Calculated properties

Bi at the fcc Au Σ9 (221)[1-10] symmetric tilt GB, ground-state solute position, one solute per 0.77 nm² of boundary / r2SCAN meta-GGA / distance from the Bi solute to the nearest Au atom: 2.80 angstrom / q_Bader of the Bi solute: 0.82 e / V_Vor(Bi solute): 21.0 Å3
the aqueous cleavage of the Ge-Si bond of Ge(OSiH3)(SiH3)2-SiH3 (a cluster model of SiGe under its native oxide) by HF2⁻, 3 further explicit waters, etchant at 1 mol/L, an alternative to the lowest path found, direct path with no adduct / r2SCAN-D4/SMD//B3LYP-D4 (remark: this method missed its lab check; ωB97M-V's barriers for Ge and SiGe are far above those from measured etch rates) / Gibbs free energy barrier at 25 °C (largest rise from the reactants or any preceding minimum): 145.8 kJ/mol
gaseous SbEt, name: ethylantimony / binary-encounter-Bethe (BEB) theory on Hartree-Fock orbitals with an ωB97M-V threshold (remark: not checked against measurements) / total ionisation cross section σ_ion for 50 eV electrons: 10.8 Å² / total ionisation cross section σ_ion for 70 eV electrons: 10.8 Å² / total ionisation cross section σ_ion for 100 eV electrons: 10.0 Å² / total ionisation cross section σ_ion for 200 eV electrons: 7.45 Å² / total ionisation cross section σ_ion for 500 eV electrons: 4.17 Å² / total ionisation cross section σ_ion for 1000 eV electrons: 2.48 Å²
a Si dangling bond (backed by two O and one Ge) near the interface of SiO2 on Ge(001), 1.1 Å into the amorphous SiO2 from interface 2, total charge +1, reaction: Si-H + H on an anion → bare Si + H2 / r2SCAN meta-GGA (remark: one path at one site in one model; the bonds that change differ from those named; the same calculation in HSE06 missed its lab check) / energy of the transition state with respect to a lone neutral dangling bond, a free H2 molecule and a hole at the Ge VBM: 0.17 eV / energy of the final state with respect to the bare neutral dangling bond, a free H2 molecule and a hole at the germanium valence band maximum: -1.07 eV